Simulation summary

Ag2 Cu3 Rh1 (Amm2) by HISS => density of states within about 0.2 eV of the Fermi level 0.212 states/eV per atom
Au2 V1 (Immm) by HISS (remark: not the ground state) => density of states within about 0.2 eV of the Fermi level 0.313 states/eV per atom, spin polarisation near the Fermi level -17.89 %, largest spin moment on one atom 2.572 μB
Cu1 Ga4 Ni5 (P4/mmm) by r2SCAN meta-GGA => density of states within about 0.2 eV of the Fermi level 0.451 states/eV per atom
Cu3 Nb4 Rh1 (Pmmm), cell parameters taken from Nb4Ir3Rh by r2SCAN meta-GGA => density of states within about 0.2 eV of the Fermi level 0.851 states/eV per atom
N5 Sc4 Zr1 (I4/m), biaxially strained by +0.5% in the (100) plane by r2SCAN meta-GGA => density of states within about 0.2 eV of the Fermi level 0.144 states/eV per atom, energy relative to the unstrained cell 0.904 meV/atom, mean in-plane stress, positive in tension 2.493 GPa
Mn3Si (Fm-3m), +1% biaxial strain in the (001) plane, other dimensions held by MS-PBEl => density of states within about 0.2 eV of the Fermi level 0.461 states/eV per atom, mean Fermi velocity 2.777 10⁵ m/s, spin polarisation near the Fermi level -92.58 %, largest spin moment on one atom 1.386 μB; vs experimental value: unstrained Mn3Si (DO3, Fm-3m): ordered moment = 0.19 μB (for Mn, A,C site)
ZnGa3 (P4/mmm), +1.5% uniaxial strain along [110], other dimensions held by AM05 => density of states within about 0.2 eV of the Fermi level 0.403 states/eV per atom, mean Fermi velocity 11.72 10⁵ m/s
Al4 Cu1 Pt5 (P4/mmm) by r2SCAN meta-GGA => density of states within about 0.2 eV of the Fermi level 0.259 states/eV per atom
strontium subnitride (R-3m), cell parameters taken from Ba2N by rev-vdW-DF2 => density of states within about 0.2 eV of the Fermi level 0.322 states/eV per atom, mean Fermi velocity 4.824 10⁵ m/s
Fe7 Pt1 (Pmmm), cell parameters taken from Fe7Ni by DFT (PBEsol) => density of states within about 0.2 eV of the Fermi level 1.081 states/eV per atom, spin polarisation near the Fermi level 5.71 %, shear modulus (Hill average) 100.9 GPa, Young's modulus (Hill average) 267.5 GPa, largest spin moment on one atom 2.544 μB, Poisson's ratio (Hill average) 0.326
B1 Ir6 Ti2 (Fm-3m) by TPSS => density of states within about 0.2 eV of the Fermi level 0.362 states/eV per atom
Cr1 Cu2 (I4/mmm) by r2SCAN meta-GGA (remark: not the ground state; doubtful) => density of states within about 0.2 eV of the Fermi level 0.793 states/eV per atom, mean Fermi velocity 3.540 10⁵ m/s, shear modulus (Hill average) 53.27 GPa, Young's modulus (Hill average) 146.7 GPa, elastic constant C11 381.2 GPa, elastic constant C12 76.00 GPa